DFT results

## an O vacancy with added N near the interface of amorphous HfO2 on amorphous In3GaZn2O8, 0.1 Å into the amorphous HfO2 from interface 1
DFT-r2SCAN results
remark: one site in one model; the same calculation in HSE06 missed its lab check
transition level above valence band of amorphous In3GaZn2O8 (+1/-1): 0.86 eV